DFT results

compound, system, functional, remark, ⟨ε_∞⟩
tetragonal P42/nmc ZrO2 with La substituting 6.25% of the cation sites and F substituting 3.12% of the anion sites, "zero external stress, random alloy modelled by one Zr30La2O62F2 SQS", PBEsol, not checked against measurements, 5.46
"HfO2:Al (Pca2₁, Al on 6.25% of cation sites, 1.56% of O sites vacant for charge balance), dopants filling adjacent (010) cation planes in turn", "no external stress, supercell composition Hf30Al2O63", r2SCAN+rVV10, not checked against measurements, 4.61
"Al,Ce-codoped t-HfO2 (P42/nmc) with 6.25% Al and 3.12% Ce on the cation sublattice and 1.56% of O sites vacant for charge compensation", "zero external stress, random alloy modelled by one Hf29Al2CeO63 SQS", r2SCAN+rVV10, "not checked against measurements; the tetragonal cell is distorted, and is tetragonal only on average", 4.69
"vacancy-compensated Be-doped Pca2₁ HfO2, Be on 6.25% of cation sites and vacancies on 3.12% of O sites", "zero external stress, random alloy modelled by one Hf30Be2O62 SQS", r2SCAN+rVV10, not checked against measurements, 4.57
6.25 cat.% Sr-doped monoclinic (P21/c) HfO2 with charge-compensating vacancies on 3.12% of the oxygen sites and the dopants filling consecutive cation planes perpendicular to the c axis of the polar phase, "no external stress, supercell composition Hf30Sr2O62", r2SCAN+rVV10, not checked against measurements, 4.47
Hf0.5Zr0.5O2 with the tetragonal P42/nmc structure, "lattice-matched to the polar phase's (111) plane under -2% biaxial strain, own minimum-energy orientation, cation disorder from a single Hf16Zr16O64 SQS", LDA, "not checked against measurements; the tetragonal cell is distorted, and is tetragonal only on average", 5.22
"vacancy-compensated Ga-doped Pca2₁ Hf0.5Zr0.5O2, Ga on 18.8% of cation sites and vacancies on 4.69% of O sites", "zero external stress, random alloy modelled by one Hf13Zr13Ga6O61 SQS", r2SCAN, not checked against measurements, 4.66
monoclinic (P21/c) HfO2 with N on 1.56% of the anion sites and F on 1.56% of the anion sites, "no external stress, supercell composition Hf32O62NF", r2SCAN+rVV10, not checked against measurements, 4.59
"monoclinic (P21/c) ZrO2 with Al on 12.5% of the cation sites and compensating vacancies on 3.12% of the O sites, with the dopants filling adjacent cation planes in turn, normal to the polar phase's a axis", "no external stress, supercell composition Zr28Al4O62", LDA, not checked against measurements, 5.05
t-Hf0.75Zr0.25O2:La (P42/nmc) with 12.5% La on the cation sublattice and 3.12% charge-compensating V_O on the O sublattice, "zero external stress, random alloy modelled by one Hf21Zr7La4O62 SQS", LDA, "not checked against measurements; the tetragonal cell is distorted, and is tetragonal only on average; nearer to cubic than to tetragonal", 5.22
"vacancy-compensated Bi-doped ZrO2 (monoclinic, P21/c) with 12.5% Bi on cation sites and 3.12% vacancies on O sites", "zero external stress, random alloy modelled by one Zr28Bi4O62 SQS", LDA, not checked against measurements, 5.44
"titanium-doped Hf0.5Zr0.5O2, monoclinic P21/c polymorph, 25% cation-site doping", "zero external stress, random alloy modelled by one Hf12Zr12Ti8O64 SQS", PBEsol, not checked against measurements, 5.65